First-principles data

| compound | symmetry | system | functional | remark | result |
|---|---|---|---|---|---|
| tetragonal HfSiO4 | #141 | substitutional fluorine on the oxygen site adjacent to substitutional lanthanum on the hafnium site (F_O–La_Hf), charge 0, atom: F with 1 Si at 1.65 Å, 1 La at 2.40 Å and 1 Hf at 2.43 Å, part of the defect | r2SCAN ΔSCF | such values missed their lab check, which had only other elements | core-level F 1s binding-energy shift (relative to F on O's site at charge +1) -0.38 eV; initial-state part of the F 1s shift (relative to F on O's site at charge +1) -0.46 eV; final-state (screening) part of the F 1s shift (relative to F on O's site at charge +1) 0.08 eV |
| bare Ge(100) in the p(2×2) buckled-dimer reconstruction | - | F atom (in F2S; bonded to S; one of 2 alike) of reacted SF4 (split into F2S (on Ge) and 2 × F (on Ge)), coverage = 0.78/nm2 | PBEsol ΔSCF on r2SCAN+rVV10 geometries | not checked against measurements; other products may be lower; less sure, as electrons probably drifted into a level that the hole pulls down | core-level F 1s binding-energy shift (relative to F bonded to S in gaseous SF4, a mean over 4 such atoms) -3.11 eV |